Simulation summary

| crystal | case | method | remark | ΔE_B(Ga 2p) with respect to the pristine-film Ga average [eV] |
|---|---|---|---|---|
| amorphous InGaZnO4 cooled from the melt at 270 K/ps | Ga atom (neighbours O at 1.82, 1.86 and 1.91 Å; H at 1.57 Å; nearest metal Ga at 3.12 Å; 1.57 Å from the defect) at an O vacancy holding one H (charge +1; as H on metal; the missing O was bonded to 1 In, 1 Ga and 2 Zn; nearest metals Ga at 1.9 Å, Zn at 2.4 Å, Zn at 2.5 Å, In at 2.8 Å and Ga at 3.3 Å) | HSE06 ΔSCF on r²SCAN geometries | not checked against measurements; a learned potential made the glass; without the cell's charged background, about 0.2 eV higher per unit of positive charge | 0.03 |